Simulation summary

α-quartz O2Si (space group P3221), pair made of substitutional carbon on the oxygen site and substitutional carbon on the oxygen site (CO–CO), charge -1, C1 symmetry, local vibrational mode: the 2nd highest of 2, shared by the defect's C and C, in a phonon gap by r2SCAN -> inclination to the c axis of the motion of the other atom of the defect's carbon pair 33 degrees